r²SCAN+U run on Mg4CuO5(110) slab in P-1, no. 2 finished: surface energy = 0.85 J/m2
r²SCAN run on La2BaO4(111) slab in Fd-3m, no. 227 (remark: perhaps lowered by a distortion) finished: surface energy = 0.87 J/m2